Computed values

When intermetallic WMo₃(010) surface [Cmmm, #65] (film 11.1 angstroms in thickness) is calculated with WC, the vacuum work function is 4.29 eV.
We ran PET-OMat-S (machine-learned potential) on silicon-site vanadium (next to 2 Si and 2 Sn) in Si₂GeSn [Pmm2, #25] (1-in-16 doping, with -2.4% equibiaxial strain parallel to (001), a {001} plane of the underlying tetragonal lattice) and found that its substitution energy is 2.03 eV.
When intermetallic TaTiAl₈(110) surface [P2/m, #10] (film 7.6 angstroms in thickness) is calculated with CHGNet 0.3.0 (machine-learned potential), the surface energy γ is 0.91 J/m2.
When intermetallic Ni₂HgPb [P6̄m2, #187] is calculated with PBEsol, the DOS near EF (about ±0.4 eV) is 0.587 states/eV per atom.
When AgAuIn2N2I2 [C2] is calculated with PBE, the lattice constant a is 8.016 Å, the b lattice parameter is 13.10 Å, the c lattice constant is 5.580 Å, the theoretical density is 6.734 g/cm^3, the average nearest-neighbor distance is 2.335 Å and the average distance d_avg from Ag to the 2 nearest atoms is 2.216 Å.
We ran PET-OMat-S (machine-learned potential) on phosphorus-site selenium (Se_P) (5-fold site) in AgP₂ (silver phosphide) [P2₁/c, #14] (site fraction 1/16) and found that its substitution energy is 0.49 eV.
We ran PBEsol on nitrogen-site carbon (C_N) (next to 4 In and 2 Sc) in Sc₂InN₃ (scandium indium nitride) [I4/mmm, #139] (site fraction 1/15) (remark: doubtful: it includes the strain energy of another functional's geometry) and found that its substitution energy is 3.54 eV.
We ran HSE06 on AlInPAs [R3m, #160] and found that its theoretical Eg is 1.39 eV.